Simulation summary

CoI4K2 [P2_1/m], -0.8% isotropic strain within the (001) plane by GGA-PBEsol (remark: doubtful) → effective mass of electrons 2.31 m0
LaNb2O8Sc [I-4] by AM05 (remark: doubtful) → effective mass of electrons 5.09 m0
C2K2Pt [P-3m1], +1.8% shear, axes [11-20] and [1-100] by SCAN (remark: doubtful) → effective mass of electrons 0.22 m0
CuLaSTe [P2_1/c], -1.5% isotropic strain within the (010) plane by r²SCAN → effective mass of electrons 0.38 m0
Ge8SSe7 [Pm], -1.5% biaxial strain in the (001) plane by GGA-PBE → effective mass of electrons 0.21 m0
baria (BaO) [P4/nmm] by PBEsol+D3(BJ) → effective mass of electrons 0.74 m0 [observed: BaO (phase not stated): electron mass 0.59 m_e (600 K, Hall mobility)]
C5Si4Sn [R3m], -1% isotropic strain within the (0001) plane by GGA-PBE → effective mass of electrons 0.39 m0
Cu2KNbSe4 [Ama2], biaxially strained by -2.4% in the (001) plane, cell otherwise fixed by GGA-PBE (remark: doubtful) → effective mass of electrons 1.43 m0
O6PbSn2Sr [I-42m] by GGA-PBE → effective mass of electrons 0.43 m0
In2GaAlN4 [P3m1], +2.4% uniaxial strain along [0001] by GGA-PBE (remark: doubtful: the gap is so narrow that the bands may be inverted) → effective mass of electrons 0.07 m0
AuCu5I6 [P3m1] by LDA → effective mass of electrons 0.12 m0
AlAs2Ga2P [Imm2] by mBJ → effective mass of electrons 0.13 m0
CoIn2Li3O6 [C2/m] by GGA-PBEsol (remark: doubtful) → effective mass of electrons 2.05 m0
AlBiFe2O6 [R3], -0.75% uniaxial strain along [0001] by SCAN → effective mass of electrons 1.70 m0
HfO8TiZr2 [I-42m] by GGA-PBEsol → effective mass of electrons 2.89 m0
Ga4SSe3 [P3m1], +5.4% shear, axes [11-20] and [0001] by PBE+D3(BJ) → effective mass of electrons 0.13 m0
Al3AsSb2 [P3m1] by r²SCAN → effective mass of electrons 0.13 m0
O4SiSn [C2/m] by GGA-PBEsol → effective mass of electrons 0.56 m0
rock-salt BaS [Fm-3m] by r²SCAN → effective mass of electrons 0.44 m0
high quartz (silicon(IV) oxide) by GGA-PBEsol → effective mass of electrons 0.52 m0 [observed: SiO2 (amorphous): electron mass 0.5 m_e (film, tunnelling effective mass, thermally grown thin oxide, Fowler-Nordheim tunnelling)]
InGa3Al3As7 [Cm] by GGA-PBEsol → effective mass of electrons 0.06 m0
Ge8SSe3Te4 [Pm], uniaxial strain ∥ [010]: +2.4%, transverse dimensions constant by LDA → effective mass of electrons 0.30 m0
MoO12W3 [I4mm], uniaxially strained by +1.6% along [001] by GGA-PBEsol (remark: doubtful) → effective mass of electrons 0.23 m0
CuH2O4Si [Pm] by GGA-PBEsol (remark: doubtful) → effective mass of electrons 3.85 m0
GeO6PbTi2 [P4/mmm] by GGA-PBE (remark: doubtful) → effective mass of electrons 0.62 m0
GeN8Si3SnZr [R3m], uniaxial strain ∥ [0001]: +2.4%, transverse dimensions constant by GGA-PBEsol → effective mass of electrons 0.17 m0
La2NBr3 [Ibam], at 3 GPa by GGA-PBEsol → effective mass of electrons 0.83 m0
Hf2O8TiZr [Cmmm] by r²SCAN (remark: doubtful) → effective mass of electrons 1.36 m0
N2OZr2 [P1] by GGA-PBE → effective mass of electrons 1.01 m0
Au7O4Tl [C2/m] by GGA-PBE → effective mass of electrons 0.89 m0
CFKO3Sr [P-6m2], uniaxially strained by +1.5% along [0001] by GGA-PBEsol → effective mass of electrons 0.61 m0
Cu2GaAlO4 [P-3m1] by GGA-PBE → effective mass of electrons 0.56 m0